r2SCAN with HSE06 band edges run on Mg4TiN4 (space group P-1), interstitial N (remark: further charges may be stable) finished: 0–0 transition energy for electron capture starting from charge state +1 = 1.67 eV, lattice reorganization energy λ (e⁻ capture, initial q = +1) = 0.81 eV, vertical emission energy for radiative electron capture by the +1 state = 0.86 eV, emission FWHM at 300 K for electron capture in charge state +1 = 0.69 eV
r2SCAN+rVV10 with HSE06 band edges run on ZrS3 (zirconium trisulphide) (space group P21/m, no. 11), P at the S position (PS), on the 2e position, fractional coordinates 0.03, 0.25, 0.83 finished: (3+/2+) level relative to the valence band maximum = 0.20 eV, (3+/2+) level's depth below the conduction band minimum = 1.79 eV, (2+/1+) level relative to the valence band maximum = 0.48 eV, (2+/1+) level's depth below the conduction band minimum = 1.51 eV, (1+/0) level relative to the valence band maximum = 1.00 eV, (1+/0) level's depth below the conduction band minimum = 0.98 eV
DFT-HSE06 run on anatase titanium(IV) oxide (space group I41/amd, no. 141), Si interstitial defect (Si_i) (remark: further charges may be stable) finished: (4+/3+) level relative to the valence band maximum = 3.60 eV, (4+/3+) level's depth below the conduction band minimum = 0.07 eV, (3+/2+) level's depth below the conduction band minimum = 0.04 eV, (2+/1+) level's depth below the conduction band minimum = 0.02 eV, (1+/0) level's depth below the conduction band minimum = 0.00 eV
r2SCAN with HSE06 band edges run on Ag2MgSnS4 (space group I-4, no. 82) finished: p-type pinning level above the valence band edge = 0.47 eV, n-type doping limit (E_CBM − EF) = 0.43 eV
DFT-r2SCAN run on Sc4AgGaAl2 (space group R-3m, no. 166), (0001) face, terminated by half a plane of Ag, with Sc beneath finished: γ_surf = 1.34 J m⁻²
DFT-HSE06 run on CaZn2F6 (space group P-31m), (10-11) surface, ending in F over F and Zn, from the bulk band edges finished: EA = 2.56 eV
r2SCAN+rVV10 run on NaBaTbBr6 (space group P-31c, no. 163), neutral Na vacancy (VNa), Na-rich regime finished: energy of formation = 4.98 eV
PBE0 run on monoclinic HfO2 (space group P21/c), Al on Hf's site next to N on O's site finished: (3+/2+) level relative to the valence band maximum = 1.90 eV, (2+/2-) level relative to the valence band maximum = 2.79 eV
DFT-r2SCAN run on Ti5Se4 (space group I4/m, no. 87), (100) face, Se-terminated, with Ti beneath finished: work function φ = 3.61 eV
DFT-r2SCAN run on EuAgP (space group P63/mmc, no. 194), (10-10) face, terminated by half a plane of Eu, with AgP beneath finished: work function φ = 1.96 eV
r2SCAN+rVV10 run on TlPbI2Cl (space group Cmcm) finished: E_f = -0.94 eV/atom
DFT-HSE06 run on CuZn2AlSe4 (space group I-42m, no. 121), (101) face, terminated by half a plane of Cu, with Se beneath, from the bulk band edges finished: EA = 3.74 eV
r2SCAN with HSE06 band edges run on wolframite-type magnesium wolframate (space group P2/c, no. 13), W vacancy (VW) (remark: further charges may be stable) finished: (1+/1-) level relative to the valence band maximum = 1.82 eV, (1+/1-) level's depth below the conduction band minimum = 3.03 eV, (1-/2-) level relative to the valence band maximum = 2.78 eV, (1-/2-) level's depth below the conduction band minimum = 2.07 eV, (2-/3-) level relative to the valence band maximum = 3.67 eV, (2-/3-) level's depth below the conduction band minimum = 1.18 eV
DFT-r2SCAN run on Cu3Si (tricopper silicide) (space group Pmmn, no. 59), (001) face, terminated by 2 Cu, with Si beneath finished: directionally averaged tensile surface stress = 1.3 N/m
DFT-r2SCAN run on Y2MgFeC (space group P4/mmm), (001) surface, ending in half a plane of MgFe over Y2C finished: γ_surf = 1.51 J m⁻²
DFT-r2SCAN run on zircon-type ZrSiO4, diffusion of interstitial P, q=-1 finished: E_mig along [0 0 1] = 0.83 eV, upper limit on E_mig for 3D diffusion = 1.44 eV